First-principles data

formula & space group & functional & DOS within ~0.2 eV of E$_{F}$ [states/eV per atom] & mean magnitude of the group velocity on the Fermi surface [10⁵ m/s] & spin polarization P close to the Fermi level [%] & maximum spin magnetic moment on a single atom [μB] & direction-averaged ω$_{p}$ [eV] & unscreened plasma energy in the basal plane [eV] \\
\hline
LiTiTe$_{2}$ & P$\bar{3}$m1 & PBEsol & 0.573 & 3.101 & 15.88 & 0.413 & 2.778 & 3.213 \\